Computed values

Formula & Space group & Case & Functional & Remark & Magnetic moment [μB/atom] & experimental value \\
\hline
hexagonal vanadium monoselenide (VSe) & P6$_{3}$/mmc, hexagonal & - & HSE06 & not the ground state & 1.50 & - \\
Ba4ZnCuO6 & C2/m & - & sX-LDA & - & 0.08 & - \\
T′-La438 & - & - & PBEsol & - & 0.08 & - \\
orthorhombic Sr$_{3}$Fe$_{2}$O$_{5}$ & Immm, orthorhombic & pressurized to 2 GPa & LDA+U & - & 0.80 & - \\
rhombohedral La$_{2}$TiTe & R$\bar{3}$m, rhombohedral & - & HSE06 & not the ground state & 0.94 & - \\
CoNiCu8 & P2/m & - & r2SCAN & - & 0.25 & - \\
inverse Heusler Mn$_{2}$CoSi & - & - & PBEsol & - & 0.75 & - \\
La2MnSn & R3m & - & PBEsol+SOC & not the ground state & 0.70 & - \\
monoclinic MgVO$_{2}$ & C2/m, monoclinic & +2% uniaxial deformation along [100], cell otherwise fixed & r2SCAN & - & 0.00 & - \\
orthorhombic CaZnVO$_{4}$ & Imma, orthorhombic & - & r2SCAN & - & 0.14 & - \\
hexagonal Re$_{2}$MoS$_{4}$Se$_{2}$ & P$\bar{6}$m2, hexagonal & - & optB86b-vdW & - & 0.00 & - \\
BaMnAs & P4/nmm & on the lattice of BaMnP & PBEsol & - & 0.59 & - \\
rhombohedral LaFeO3 & R-3c & at 7.5 GPa & HSE06 & - & 1.00 & LaFeO3 (orthorhombic perovskite, Pnma) at ambient pressure: saturation moment per atom = 0.0088 μB (single crystal, in a saturating field, weak ferromagnetic moment of canted antiferromagnet) \\
tetragonal Y$_{3}$CoZn$_{2}$ & P4/mmm, tetragonal & - & HSE06 & - & 0.08 & - \\
RuLaBa$_{2}$O$_{6}$ & R$\bar{3}$ & +2% uniaxial strain along [11-20], other dimensions held & optB88-vdW & not the ground state & 0.30 & - \\
tetragonal HfV$_{2}$N & P4/nmm, tetragonal & with the lattice vectors of HfTa$_{2}$N & PBEsol & - & 0.11 & - \\